Simulation summary

Formula; Space group; System; Theory; Remark; Result
silicon carbide; P6_3mc, No. 186; primary Si recoil, polytype 4H, PKA site: one of the inequivalent sites, coordination: 4 C, cell: 192 atoms, 0 K, recoil angle: ~3° to [10-10] and 17° to a bonded neighbor's direction, impact parameter: 0.5 Å to C at 1.8 Å along the recoil axis, recoil energy: 24.8 eV, one trajectory; DFT-r2SCAN; not checked against measurements; stored energy of the relaxed damage 6.43 eV
silicon nitride; -; primary N recoil, β-Si3N4, site on a C_3 axis, CN = 3 (Si), 182-atom cell, T = 0 K, initial velocity ≈3° off [-1010], 50° from a PKA→neighbor bond, impact parameter b = 1.3 Å to Si at 1.1 Å along the path; r2SCAN molecular dynamics; not checked against measurements; "stored energy E_stored of the relaxed displacement damage from a primary knock-on atom of 14.3 eV 6.24 eV; stored energy E_stored of the relaxed displacement damage from a primary knock-on atom of 20.6 eV 8.98 eV; stored energy E_stored of the relaxed displacement damage from a primary knock-on atom of 22.6 eV 10.01 eV; stored energy E_stored of the relaxed displacement damage from a primary knock-on atom of 24.8 eV 9.68 eV"